Calculated properties

| crystal | space group | case | method | remark | hole conductivity effective mass (directional harmonic mean) [m_0] |
|---|---|---|---|---|---|
| InAl2As2Sb | P3m1 | - | DFT-PBEsol | doubtful: the gap is so narrow that the bands may be inverted | 0.115 |
| LiMg6GaO8 | P4/mmm | +2% strain along [110], no Poisson relaxation | DFT-PBE | doubtful | 1.450 |
| PdP2 | C2/c | - | DFT (LDA) | doubtful: the gap is so narrow that the bands may be inverted | 0.860 |
| Ca2TiSnO6 | P4/mmm | - | DFT (LDA) | - | 1.401 |